Cu–Cs pair (neutral atoms, isolated), most stable electronic state found, E = 0 for the dissociated atoms / scalar-relativistic r2SCAN (remark: not checked against measurements) / two-body interaction energy at 0.8 Å separation: 442.6 eV / two-body interaction energy at 0.9 Å separation: 266.0 eV / two-body interaction energy at 1 Å separation: 162.4 eV / two-body interaction energy at 1.1 Å separation: 101.5 eV / two-body interaction energy at 1.2 Å separation: 64.82 eV / two-body interaction energy at 1.3 Å separation: 41.92 eV
V–Nb pair (neutral atoms, isolated), most stable electronic state found, E = 0 for the dissociated atoms / scalar-relativistic r2SCAN (remark: not checked against measurements; r2SCAN's free V atom has a configuration that isn't the lowest in CCSD(T)) / two-body interaction energy at 0.9 Å separation: 170.7 eV / two-body interaction energy at 1 Å separation: 99.37 eV / two-body interaction energy at 1.1 Å separation: 57.82 eV / two-body interaction energy at 1.2 Å separation: 32.75 eV / two-body interaction energy at 1.3 Å separation: 17.41 eV / two-body interaction energy at 1.4 Å separation: 8.204 eV
Ta–Au pair (neutral atoms, isolated), most stable electronic state found, E = 0 for the dissociated atoms / scalar-relativistic LDA (remark: not checked against measurements; lacks spin-orbit coupling, which matters here) / two-body interaction energy at 1.8 Å separation: 3.503 eV / two-body interaction energy at 2 Å separation: -1.282 eV / two-body interaction energy at 2.2 Å separation: -3.016 eV
an isolated pair of neutral Ti and Co atoms, lowest electronic state found, relative to the separate atoms / scalar-relativistic r2SCAN (remark: not checked against measurements; r2SCAN's free Ti atom has a configuration that isn't the lowest in CCSD(T); r2SCAN's free Co atom has a configuration that isn't the lowest in CCSD(T)) / two-body interaction energy at 1.4 Å separation: 1.442 eV / two-body interaction energy at 1.5 Å separation: -0.891 eV / two-body interaction energy at 1.6 Å separation: -1.967 eV